Calculated properties

formula, space group, case, functional, result
YNiZn, P-62m, "(0001) surface, no spin", r2SCAN meta-GGA, surface formation energy 1.4 J m-2
L12 YAl3, Pm-3m, (111) surface, r2SCAN meta-GGA, surface formation energy 1.3 J m-2
hexagonal ErCdGa, P-62m, -, r2SCAN meta-GGA, bandwidth of hyperbolic dispersion 0.00 eV; CIELAB chroma 3; L* 79; a* (CIE 1976 L*a*b*) 1; CIELAB b* -3; lowest plasma energy ħω_p over all polarisations 1.30 eV
monoclinic Ag2Ga2Te3S (001), C2, -, r2SCAN meta-GGA, surface formation energy 0.3 J m-2